1. TiNbAlC [P-3m1, #164], (10-10) slab, 13.3-Å-thick slab: DFT (PBE) computed energy band gap 0.0 eV
2. Hf3ZrS8 [P-3m1], neutral H interstitial, 36-atom cell: DFT (PBE) (remark: doubtful) computed maximum gap around the Fermi energy 0.694 eV
3. kotulskite (PdTe) [P63/mmc], (11-20) surface, 6.3 Å film: MACE-MPA-0 (machine-learned potential) surface energy per unit area 0.5 J m-2
4. 3C-SiC [F-43m], P substituting for C, 1 in 27: DFT (PBEsol) (remark: doubtful) total magnetic moment per cell 0.190 μB, largest local spin magnetic moment μ_spin 0.001 μB